Calculated properties

TaV₂C₂ (R3̄m, #166) by GGA-PBEsol => elastic constant C33 445.8 GPa, elastic constant C44 105.4 GPa, Poisson's ratio (Hill average) 0.265, longitudinal speed of sound in a polycrystal 6.875 km/s, transverse speed of sound in a polycrystal 3.886 km/s, elastic Debye temperature 580.7 K
RbBiSeTe (R3m) by GGA-PBEsol (remark: doubtful) => hole mass (harmonic mean over directions) 1.096 m_e
Al₂S₂Se (Immm, #71) by revM06 => computed smallest direct gap 3.895 eV
Rb3NbO4 (I4/mmm) by r²SCAN => volume 18.4 Å³/atom
La₂PtSe (R3̄m, #166) by HSE => density of states within about 0.2 eV of the Fermi level 0.440 states/eV per atom
TiCo₂Pt (P4/mmm, #123), -0.75% biaxial strain parallel to (001) by GGA-PBEsol (remark: doubtful: the cells may be in different spin or electronic states, so their differences needn't come from the stated change; without LO-TO splitting) => top optical phonon 264 cm-1
LaAu₂AgAl₂ (P3̄m1, #164), using the SrAu₂AgAl₂ cell parameters by r²SCAN+SOC => density of states within about 0.2 eV of the Fermi level 0.460 states/eV per atom
BeAl2Te4 (I-4) by PBEsol+D3(BJ) (remark: doubtful) => mean electron mass 1.41 m_e
cadmium(II) selenide (CdSe) (Pmmn, #59) by WC => computed smallest direct gap 0.750 eV; vs experimental value: CdSe (P63mc): band gap = 1.7 eV (bulk)
Fe₃Zn (Pm3̄m, #221) by HISS => density of states within about 0.2 eV of the Fermi level 0.674 states/eV per atom, spin polarisation near the Fermi level -69.96 %, largest spin moment on one atom 3.185 μB
InAl₂P₂As (I4̄m2, #119), uniaxial strain ∥ [110]: -1.2% by GFN1-xTB (tight binding) => energy relative to the unstrained cell 0.568 meV/atom, uniaxial stress, positive in tension -0.658 GPa
Cd₃Sb₂ (P3̄m1, #164), using the In₃Sb₂ cell parameters by GGA-PBEsol => resistivity times mean free path, ρλ (along c) 22.79 10⁻¹⁶ Ω m²
CsGaBr₃ (C2/m, #12) by r²SCAN => mean electron mass 0.62 m_e
Heusler ScCu₂In (Fm3̄m, #225), +2% biaxial strain parallel to (001) by GGA-PBEsol => density of states within about 0.2 eV of the Fermi level 0.373 states/eV per atom, mean Fermi velocity 5.854 10⁵ m/s, energy relative to the unstrained cell 5.254 meV/atom, mean in-plane stress, positive in tension 2.514 GPa
rhombohedral sodium azide, starting from the R3̄m structure by PET-OMAD-S+D3(BJ) (machine-learned potential) => volume 14.0 Å³/atom
La₄RuIr (Cmmm, #65) by HSE => density of states within about 0.2 eV of the Fermi level 0.540 states/eV per atom
K₂YO₆I (Fm3̄m, #225), ε_biax = +3% in the (001) plane, all other strains zero by HSE => computed band gap 3.93 eV
ordered Ga₀.₅Al₀.₅P₀.₅Sb₀.₅ (Pmm2, #25), +3% biaxial strain parallel to (010) by GGA-PBEsol (remark: doubtful: it relaxed to a cell whose proportions differ from the given one's by over 8%; without LO-TO splitting) => top optical phonon 382 cm-1
KBa2BiO5 (Immm) by LDA (VWN) => computed band gap 1.49 eV
Ag₃NiCu₂Sn₂ (Amm2, #38) by GGA-PBEsol => density of states within about 0.2 eV of the Fermi level 0.400 states/eV per atom, shear modulus (Hill average) 31.00 GPa, Young's modulus (Hill average) 85.68 GPa, Poisson's ratio (Hill average) 0.382, longitudinal speed of sound in a polycrystal 4.069 km/s, transverse speed of sound in a polycrystal 1.779 km/s
Al4GaAs5 (Imm2) by PET-OMat-S (machine-learned potential) => elastic Debye temperature 369.6 K
barium digermanate (BaGe₂O₅) (P1̄, #2) by GGA-PBEsol (remark: doubtful: two programs disagree under PBEsol) => hole mass (harmonic mean over directions) 2.500 m_e
NaLiS (P4/nmm) by PET-OMAD-S (machine-learned potential) (remark: without LO-TO splitting) => top optical phonon 445 cm-1
Pt₅In (P6̄2m, #189), -1.6% biaxial strain parallel to (0001) by r²SCAN => strain normal to the (0001) plane 1.985 %